DFT results

At the DFT-HSE06 level, a niobium-for-indium substitution in ordered In₀.₁₂₅Al₀.₈₇₅N in Cm (chemically ordered alloy) shows an emission linewidth at 300 K for hole capture by the +1 charge state of 0.62 eV.

According to DFT-HSE06, interstitial Na in ScAl7N8 in Cm (an ordered alloy) (remark: a lower state may be missing; the carriers may be the host's own; this method missed its lab check on levels) has an emission linewidth at 300 K for hole capture by the 0 charge state of 0.71 eV.

According to DD-RSH-CAM, a titanium-for-beryllium substitution in wurtzite beryllium oxide in P6₃mc (remark: this method missed its lab check on levels) has an emission linewidth at 300 K for hole capture by the 0 charge state of 0.88 eV.

At the DFT-HSE06 level, Cu on Al's site in MgAl2O4 spinel in Fd-3m (remark: this method missed its lab check on levels) shows an emission linewidth at 300 K for electron capture by the 0 charge state of 0.78 eV.

According to DFT-HSE06, a gallium-for-tin substitution in tetragonal rutile tin dioxide (remark: a charge may not be stable; not checked against measurements) has an emission linewidth at 300 K for electron capture by the 0 charge state of 0.69 eV.

At the DD-RSH-CAM level, a nickel-for-boron substitution in zinc-blende boron phosphide (remark: this method missed its lab check on levels) shows an emission linewidth at 300 K for electron capture by the 0 charge state of 0.25 eV.

According to DD-RSH-CAM, a chromium-for-molybdenum substitution in 3R-molybdenum disulfide in R3m (remark: this method missed its lab check on levels) has an emission linewidth at 300 K for electron capture by the 0 charge state of 0.19 eV.

At the DFT-HSE06 level, Zr on Y's site in YAG (Y3Al5O12) in Ia-3d (remark: this method missed its lab check on levels) shows an emission linewidth at 300 K for hole capture by the 0 charge state of 0.67 eV.

At the DD-RSH-CAM level, Al on Si's site in HfSiO4 in I41/amd (remark: a lower state may be missing; this method missed its lab check on levels) shows an emission linewidth at 300 K for electron capture by the 0 charge state of 0.80 eV.

At the DD-RSH-CAM level, a hafnium-for-aluminum substitution in Al₇BN₈ in Cm (ordered compound, not a random alloy, Wyckoff site 4b, 4 × N at d_avg = 1.90 Å) (remark: a lower state may be missing; this method missed its lab check on levels) shows an emission linewidth at 300 K for hole capture by the 0 charge state of 0.74 eV.

According to DD-RSH-CAM, Ru on Ga's site in zinc-blende GaSb in F-43m (remark: an unsure finite-size correction; a charge may not be stable; not converged with the cell's size) has an emission linewidth at 300 K for hole capture by the -1 charge state of 0.30 eV.

At the DFT-HSE06 level, interstitial Cr in rutile TiO2 in P42/mnm (remark: a lower state may be missing; this method missed its lab check on levels) shows an emission linewidth at 300 K for electron capture by the +4 charge state of 0.64 eV.

According to DFT-HSE06, a rhodium-for-zirconium substitution in ferroelectric orthorhombic zirconia has an emission linewidth at 300 K for hole capture by the -2 charge state of 0.74 eV.

At the DFT-HSE06 level, a nickel-for-aluminum substitution in alpha-aluminum fluoride in R3̄c (remark: this method missed its lab check on levels) shows an emission linewidth at 300 K for electron capture by the 0 charge state of 0.85 eV.

At the DFT-HSE06 level, a barium-for-silicon substitution in 4H-silicon carbide (substitutional site 2a, coordination number 4 with C ligands, mean bond length at the site 1.88 Å) shows an emission linewidth at 300 K for electron capture by the 0 charge state of 0.42 eV.

According to DD-RSH-CAM, Mo on Ga's site in wurtzite GaN in P63mc has an emission linewidth at 300 K for electron capture by the +2 charge state of 0.58 eV.

According to DFT-HSE06, a carbon-for-oxygen substitution in polar orthorhombic hafnium oxide in Pca2₁ (4a site, nearest neighbours 4 Hf + 3 O, d_avg = 2.33 Å) has an emission linewidth at 300 K for hole capture by the -2 charge state of 0.66 eV.

At the DD-RSH-CAM level, a gallium-for-tantalum substitution in B-tantalum pentoxide shows an emission linewidth at 300 K for electron capture by the -1 charge state of 0.86 eV.

According to DFT-HSE06, a vanadium-for-silicon substitution in beta-silicon nitride (remark: this method missed its lab check on levels) has an emission linewidth at 300 K for electron capture by the 0 charge state of 0.74 eV.

According to DFT-HSE06, a lithium-for-indium substitution in indium gallium zinc oxide (ZnInGaO₄) in R3m has an emission linewidth at 300 K for electron capture by the -1 charge state of 0.63 eV.

At the DD-RSH-CAM level, a rhodium-for-germanium substitution in ordered Ge₀.₂₅Si₀.₇₅ in P4̄m2 (chemically ordered alloy) (remark: this method missed its lab check on levels) shows an emission linewidth at 300 K for electron capture by the +1 charge state of 0.20 eV.

According to DD-RSH-CAM, the iron interstitial in cubic diamond (carbon) (remark: a lower state may be missing; this method missed its lab check on levels) has an emission linewidth at 300 K for electron capture by the +1 charge state of 0.25 eV.

At the DD-RSH-CAM level, a titanium-for-aluminum substitution in ordered Ga₀.₁₂₅Al₀.₈₇₅N in Cm (ordered compound, not a random alloy, Wyckoff site 4b, 4 × N at d_avg = 1.89 Å) (remark: this method missed its lab check on levels) shows an emission linewidth at 300 K for hole capture by the 0 charge state of 0.68 eV.

At the DFT-HSE06 level, a phosphorus-for-oxygen substitution in quartz-type germanium dioxide (remark: not checked against measurements) shows an emission linewidth at 300 K for hole capture by the -1 charge state of 0.66 eV.